DFT results

- clean (0001) facet of Ru, reaction Ru(dmbd)(CO)3 → C9H9O3Ru* + H* (by C-H scission; Ru(dmbd)(CO)3 = tricarbonyl(2,3-dimethylbutadiene)ruthenium) at a full inhibitor layer of butanethiol (bound by BuSH → C4H9S* + ½ H2; 5.7 per nm²), 1.57 nm² supercell, gas pressure 10 Pa: transition-state theory on r²SCAN+rVV10 (remark: not checked against measurements; a structure isn't fully relaxed; from a constrained structure, not a true saddle; the final products' energy is unknown; with estimated vibrations) log10 of the net turnover frequency in s⁻¹ at 150 °C, neglecting competing reactions -78.9, log10 of the net turnover frequency in s⁻¹ at 250 °C, neglecting competing reactions -64.3, log10 of the net turnover frequency in s⁻¹ at 350 °C, neglecting competing reactions -54.4
- layered hexagonal (held flat) GaN with Mg on 16.7% of the cation sites and Zr on 16.7% of the cation sites, stress-free, one quasi-random Ga32Mg8Zr8N48 cell: r²SCAN+rVV10 effective number of nearest neighbors of Ga 3.8, mean bond distance of Ga to its bonded neighbours 1.982 Å, effective number of nearest neighbors of Mg 4.4, mean bond distance of Mg to its bonded neighbours 2.111 Å, effective number of nearest neighbors of Zr 4.5, mean bond distance of Zr to its bonded neighbours 2.106 Å
- single Cr atom adsorbed on a suspended h-BN monolayer: HSE06 (remark: such sites, shapes and spins missed their lab check) M_tot (spin only, q = +1) 5 Bohr magnetons, Cr–N bond length to the nearest neighbor (q = +1) 2.13 Å, net Bader charge of Cr in the +1 charge state 0.86 e, M_tot (spin only, q = 0) 6 Bohr magnetons, Cr–B bond length to the nearest neighbor (q = 0) 3.97 Å, net Bader charge of Cr in the 0 charge state 0.03 e
- bimolecular gas-phase exchange TiI4 + Al(C2H5)3 → Ti(C2H5)I3 + Al(C2H5)2I: r²SCAN-D4//ωB97X-D3(BJ) (remark: not checked against measurements) 298 K reaction enthalpy -15.6 kJ/mol
- LaF3(0001), ligand transfer F* + HCl → Cl* + HF, which hands Cl to a top La atom (originally bonded to 9 F), 1.33 nm² cell: transition-state theory on HSE06-D3(BJ)//r²SCAN+rVV10 (remark: r2SCAN+rVV10 missed its lab check on barriers; the products lie above the transition state) common logarithm of the elementary-step rate constant in s⁻¹ at 150 °C, referenced to the adsorbed state 10.3, common logarithm of the elementary-step rate constant in s⁻¹ at 250 °C, referenced to the adsorbed state 10.7, common logarithm of the elementary-step rate constant in s⁻¹ at 350 °C, referenced to the adsorbed state 10.9
- OH-terminated a-MoO3 (4.1 OH/nm²) as a model for molybdenum native oxide, reaction OH* + H2 → H* + H2O, surface cell area 1.46 nm²: ωB97M-V//r²SCAN+rVV10 (remark: not checked against measurements; one patch of a glass that a learned potential made) adsorbed-product state energy with respect to the isolated reactants 1.11 eV
- monoclinic HfO2 in P21/c, In on Hf's site next to a vacancy of O, charge +1, on the O site with 3 Hf at 2.04 to 2.14 Å, atom: Hf with 6 O at 2.02 to 2.15 Å, 2.3 Å from the defect: r²SCAN ΔSCF (remark: such values missed their lab check, which had only other elements; the frozen core may make Hf's shifts 10 to 20% too large) Hf 4f BE shift vs. pristine crystal 0.41 eV, initial-state contribution to the Hf 4f core-level shift relative to the perfect crystal 0.38 eV, final-state contribution to the Hf 4f core-level shift relative to the perfect crystal 0.03 eV
- aqueous cleavage of the Si-C bond of Si(OH)3-CH=CH2 (a cluster model of a low-k film, as made or after a plasma) by HF2⁻, plus 3 explicit H2O, etchant conc. 1 M, proceeding associatively: B3LYP-D4/C-PCM (remark: this method missed its lab check) free energy rise between the two structures that determine the ωB97M-V barrier (25 °C) 143.2 kJ/mol
- reaction Ti(N(CH3)2)2(Cp)* → Ti(N(CH3)2)(Cp)* + N(CH3)2* on Al-terminated Al3Ti(110): r²SCAN+rVV10//rev-vdW-DF2 (remark: the same calculation in rev-vdW-DF2 missed its lab check; may include the slab's own magnetism) E_TS − E_IS, with the adsorbed reactant as initial state 0.53 eV
- gas-phase dissociative ionization e⁻ + WOCl4(OMe2) → WOCl4 + Me2O⁺ + 2 e⁻: B2GP-PLYP-D3(BJ)//ωB97X-D3(BJ) (remark: not checked against measurements) 0 K thermochemical limit for the reaction 10.63 eV
- reaction MoCl3Br(g) → MoCl2Br(g) + Cl(g): CCSD(T)//ωB97X-D3(BJ) (remark: not checked against measurements; some of this molecule's thresholds have a large triples correction) BDE(0 K) 3.36 eV
- gas-phase EI fragmentation GeCl2 + e⁻ → [GeCl]⁺ + Cl + 2e⁻: ωB97M-V//ωB97X-D3(BJ) (remark: not checked against measurements) 0 K thermochemical limit for the reaction 11.38 eV
- wurtzite AlN in P63mc, interstitial N, charge +1, spin 1, about Cs symmetry, nucleus: Al with 4 N at 1.86 to 1.90 Å, 4.43 Å from the atom with the most spin, mean of 2 alike: PBEsol on HSE06 geometries (remark: the isotropic part lacks core polarization) a_iso(²⁷Al) 3.70 MHz, axial hyperfine coupling constant b of ²⁷Al with A∥ = a + 2b 0.61 MHz
- rutile-structured TiO2 with 2 aluminum substituted for titanium and 1 missing oxygen atom per 16 formula units, epitaxial (110) film at 50% of the coherent strain on SnO2, lowest in energy of the configurations tested, space group Cm, referred to ideal rutile axes, a ≤ b: LDA (remark: the same calculation in r2SCAN+rVV10 missed its lab check; the rutile cell can't hold a distortion that may lower it; for one orientation of the dopants; the cell is polar, so this may be a frozen ferroelectric's response; r2SCAN+rVV10 missed a lab check of how strain shifts anatase's soft mode; undoped rutile TiO2 comes out much too soft) ω_soft (E ∥ a) 53 cm^-1, frequency of the soft mode polarized along b 53 cm^-1, frequency of the soft mode polarized along c 62 cm^-1, Δε_soft/ε_ion along a 0.49, fraction of the b-axis ionic permittivity due to the soft mode 0.49, c-axis soft-mode contribution normalized to the c-axis ionic dielectric constant 0.38
- Ca/V co-substituted wurtzite AlN with cation-site fractions of 16.7% Ca and 8.33% V, stress-free, Al36Ca8V4N48 SQS supercell, one configuration, monodomain: PBEsol (remark: the same calculation in r2SCAN+rVV10 missed its lab check) d33 10.6 pm/V, d31 -4.2 pm/V, d15 -5.2 pm/V, effective piezoelectric coefficient d33,f of a clamped film along c 6.72 pm/V
- Si28B6P4O75 model of BPSG with three B and two P for every 14 Si, one HF molecule, site of lowest insertion energy in one supercell, nearest atom of the unperturbed glass 2.08 Å from its center, tightest contact H–O 1.31 Å, thermal motion neglected: r²SCAN+rVV10 (remark: the glass is a bond-switching model; for the intact gas, which may also react with the glass) molecular Bader charge -0.06 e, intramolecular bond length 1.029 Å, maximum host-atom displacement 0.29 Å, glass-network distortion energy ΔE_dist 0.34 eV
- bare Si(100) in the p(2×2) buckled-dimer reconstruction, Zr atom (bonded to 4 Cl, and to 2 Si of the surface) of intact adsorbed ZrCl4, coverage = 0.85/nm2: HSE06 ΔSCF on r²SCAN+rVV10 geometries (remark: not checked against measurements; partly dissociated, with a bond stretched by over 18%; at best metastable, as a reacted form is lower; less sure, as electrons probably drifted into a level that the hole pulls down; less sure for a transition metal in a compound) XPS chemical shift of Zr 3d5/2 vs. Zr bonded to 4 Cl in ZrCl4(g) -3.59 eV
- amorphous ternary oxide containing indium and zinc in a mole ratio of 1 to 5, Zn atom (with a share of the trapped electrons; neighbours O at 1.96, 2.01 and 2.06 Å; nearest metal Zn at 2.48 Å; 3.6 Å from the defect) at interstitial H (charge -1; as a hydroxyl; nearest metals Zn at 2.4 Å, Zn at 2.5 Å, In at 2.6 Å, Zn at 2.7 Å and In at 2.9 Å): r2SCAN (remark: such values missed their lab check; a learned potential made the glass; it may ionize in a larger cell; metals trap two of the electrons, and in HSE06 such forms are almost never as stable as charge +1) C_Q(⁶⁷Zn) -10.6 MHz, quadrupole asymmetry parameter η 0.22
- gas-phase EI fragmentation pathway SnF3(NH2) + e⁻ → [SnF3]⁺ + NH2 + 2e⁻: r²SCAN-D4//ωB97X-D3(BJ) (remark: not checked against measurements) 0 K thermochemical limit for the reaction 13.06 eV
- bare TiN(100), (1-ethyl-1,4-cyclohexadiene)(ethylbenzene)ruthenium adsorbed on a full inhibitor layer of 3-hexyne (bound by hexyne → C6H9* + ½ H2; 2.8 per nm²), less one molecule per cell,, 1.78 nm² cell, gas at 10 Pa: transition-state theory on rev-vdW-DF2//r²SCAN+rVV10 (remark: not checked against measurements; with estimated vibrations) log10(equilibrium coverage) of the molecularly adsorbed species at 250 °C, as a fraction of sites and with reactions neglected -7.8
- pair of neutral Rb and La atoms in vacuum, ΔE = E_pair − ΣE_atom, lowest electronic state identified: scalar-relativistic CCSD(T) (remark: not checked against measurements) V(r = 2.8 Å) 0.424 eV, V(r = 3 Å) 0.056 eV, V(r = 3.25 Å) -0.204 eV
- amorphous form of InGaZnO4, O atom (of a hydroxyl; neighbours Ga at 1.88 Å (which has 4 O), Zn at 2.10 Å (5 O), Zn at 2.23 Å (5 O); H at 0.973 Å; 0.97 Å from the defect) at interstitial H (charge +1; as a hydroxyl; nearest metals Ga at 2.4 Å, Zn at 2.5 Å, Zn at 2.7 Å, Zn at 2.8 Å and Ga at 2.9 Å), 1 eV smearing, energy calibration from the experimental ZnO peak position: LAK with a full core hole on r²SCAN geometries (remark: not checked against measurements; a learned potential made the glass; includes a lasting rearrangement of the glass) O K-edge XANES peak height (absolute cross section, peak 1 of 2) 1.87 Mb, cross section at the 2nd of 2 maxima in the O K-edge NEXAFS 0.63 Mb
- ZrO2 + 6.25 at.% Er (cation basis), orthorhombic Pbca, antipolar, with 1.56% of O sites empty to balance the dopant charge, fully relaxed, single Zr30Er2O63 SQS: HSE06 on r²SCAN+rVV10 geometries (remark: not checked against measurements; 4f levels left out) highest occupied level relative to that of the polar Pca2_1 phase, aligned at the anions -0.10 eV, conduction band edge relative to that of the polar Pca21 phase, with levels aligned at the anions -0.02 eV
- amorphous ternary oxide containing indium and gallium in a mole ratio of 1 to 2, O atom (bonded to 2 In and 2 Ga; 3.23 Å from the defect) at interstitial H (charge -1; as H on metal; nearest metals In at 1.8 Å, In at 2.0 Å, Ga at 2.8 Å, In at 3.0 Å and In at 3.6 Å): r2SCAN (remark: not checked against measurements; a learned potential made the glass; usually not the lowest form at this charge; includes a lasting rearrangement of the glass; without the cell's charged background, about 0.2 eV higher per unit of positive charge; with the core hole its sign may differ) ΔE_B(O 1s, initial state) with respect to the pristine-film O average 0.28 eV, change in the atom's initial-state O 1s binding energy on introducing the defect -0.37 eV
- SiO2/4H-SiC structure with polar interfaces, C atom (bonded to 4 Si at 1.85 to 1.90 Å; 3.4 Å from the defect's centre; 0.7 Å into the 4H-SiC from the interface at the C face (000-1) of 4H-SiC) at interstitial H (charge -1; 1.7 Å into the amorphous SiO2 from the interface at the C face (000-1) of 4H-SiC) in a stack: r²SCAN ΔSCF on HSE06 geometries (remark: atoms' shifts narrowly missed their lab check; one small model of the interface; atoms move off their sites) E_B(C 1s) − ⟨E_B⟩(C 1s inside defect-free 4H-SiC) -0.47 eV
- Te-doped t-HfO2 (P42/nmc, 3.12% Te on cation sites), fully relaxed, single Hf31TeO64 SQS: HSE06 (remark: not checked against measurements; the tetragonal cell is distorted, and is tetragonal only on average) calculated energy band gap (counting any defect levels) 5.04 eV
- wurtzite AlN with Li on 16.7% of the cation sites and Ta on 16.7% of the cation sites, stress-free, one quasi-random Al32Li8Ta8N48 cell: r²SCAN+rVV10 effective number of nearest neighbors of N 3.8, mean bond distance of N to its bonded neighbours 1.921 Å
- aqueous reaction Si(NH2)2(OH)-NHSiH3 + HF2⁻ (Si–N scission, SiN_x cluster model), plus 3 explicit H2O, etchant conc. 1 M, proceeding associatively: LC-ωPBE-D3(BJ)/SMD//B3LYP-D4 (remark: this method missed its lab check; the change with temperature is unreliable; probably overstates the barrier, as another protonated group would leave first; ωB97M-V's Si-N barriers are far below those from measured etch rates) lg(k/s⁻¹) per bond from Eyring theory at 80 °C and c(etchant) = 1 mol/L 0.9
- OH⁻-mediated Si–O bond scission in the SiO2 model cluster Si(OSiH3)(OH)2-OSiH3 in water, plus 3 explicit H2O, etchant conc. 1 M, proceeding associatively: r²SCAN-D4/SMD//B3LYP-D4 (remark: this method missed its lab check) Gibbs energy change ΔG for forming the prereaction complex from the separated reactants at 25 °C -21.2 kJ/mol, ΔG‡(TS1) vs. separated reactants (Si–O formation + H transfer, 25 °C) 33.3 kJ/mol, ΔG(INT) vs. separated reactants (adduct, 25 °C) -0.2 kJ/mol, Gibbs free energy of TS2 (Si–O bond cleavage) relative to the separated reactants at 25 °C 23.4 kJ/mol, ΔG_PC relative to isolated reactants (T = 25 °C) -26.5 kJ/mol
- pair of neutral Xe and Re atoms in vacuum, lowest-energy electronic solution found, head-on encounter, energy as E_CM: scalar-relativistic PBE0 (remark: not checked against measurements; lacks spin-orbit coupling, which matters here) closest-approach distance at 1 eV 2.605 Å, closest-approach distance at 3 eV 2.233 Å, closest-approach distance at 10 eV 1.885 Å, closest-approach distance at 30 eV 1.593 Å, closest-approach distance at 100 eV 1.288 Å
- Pca2₁ HfO2 with 9.38% Sr on cation sites, compensated by vacancies on 4.69% of O sites, fully relaxed, single Hf29Sr3O61 SQS: r²SCAN+rVV10 (remark: the polar phase is strongly distorted) mass density ρ 9.766 g/cm3, effective frequency of the polar lattice vibrations 258 cm^-1
- β-Si3N4 (0001) surface with NH2 and NH densities of 6.0 and 6.0 nm⁻², respectively, reaction N-MoCl4* + NH3 → N-MoCl3(NH2)* + HCl (co-reactant's ligand exchange; following N-H* + MoCl5 → N-MoCl4* + HCl; the grafted Mo is bonded to one N of the surface; one surface proton has also moved), 1.50 nm² supercell: r²SCAN+rVV10 (remark: this method missed its lab check on barriers) ΔE‡ (from the adsorbed state) 1.37 eV, energy of the transition state above the separated reactants 0.46 eV